DFT results

trigonal Mg9Sr8Na7 (P-3m1, #164) / r²SCAN / theoretical density 2.00 g/cm³ / formation energy with respect to competing phases 28 meV/atom / cohesive energy per atom 1.59 eV/atom / density of states at the Fermi energy 0.75 per eV per atom
cubic BiLa8S7 (Fm-3m, #225) / r²SCAN / theoretical density 5.94 g/cm³ / formation energy with respect to competing phases 48 meV/atom / cohesive energy per atom 5.64 eV/atom / density of states at the Fermi energy 0.52 per eV per atom
orthorhombic Bi3SiS6 (Cmc2_1, #36) / r2SCAN+rVV10 / theoretical density 5.70 g/cm³ / formation energy with respect to competing phases 99 meV/atom / cohesive energy per atom 3.52 eV/atom / density of states at the Fermi energy 0.47 per eV per atom
Cs4FeRuO6 (P2/c) / r2SCAN+U / theoretical density 5.39 g/cm³ / formation energy with respect to competing phases 38 meV/atom
orthorhombic PtPdAg2S4 (Cmmm, #65) / r²SCAN / theoretical density 6.55 g/cm³ / formation energy with respect to competing phases 37 meV/atom / cohesive energy per atom 3.71 eV/atom
tetragonal SnCa5Br4 (I4/m, #87) / r²SCAN / theoretical density 3.66 g/cm³ / formation energy with respect to competing phases 183 meV/atom / cohesive energy per atom 3.34 eV/atom / density of states at the Fermi energy 0.48 per eV per atom
CaRuSi3 (I4mm) / r²SCAN / theoretical density 4.37 g/cm³ / cohesive energy per atom 4.97 eV/atom / density of states at the Fermi energy 0.386 per eV per atom
orthorhombic Pt3CuO4 (Pmna, #53) / r2SCAN+rVV10 / theoretical density 12.12 g/cm³ / formation energy with respect to competing phases 45 meV/atom / cohesive energy per atom 4.76 eV/atom
tetragonal TaOF2 (P4/mmm, #123) / r2SCAN+rVV10 / theoretical density 6.08 g/cm³ / formation energy with respect to competing phases 260 meV/atom / cohesive energy per atom 6.22 eV/atom / density of states at the Fermi energy 0.33 per eV per atom
Ca3YCoHf5Ti5SnO28 (P1) / r2SCAN+rVV10 / theoretical density 6.47 g/cm³ / formation energy with respect to competing phases 24 meV/atom / cohesive energy per atom 6.97 eV/atom
orthorhombic Zr3MnRb2O2F12 (Imm2, #44) / r2SCAN+U+rVV10 / theoretical density 4.27 g/cm³ / formation energy with respect to competing phases 60 meV/atom
La3Rh2As2O4 (I4/mmm) / r²SCAN / theoretical density 6.96 g/cm³ / formation energy with respect to competing phases 14 meV/atom / cohesive energy per atom 6.16 eV/atom / density of states at the Fermi energy 0.16 per eV per atom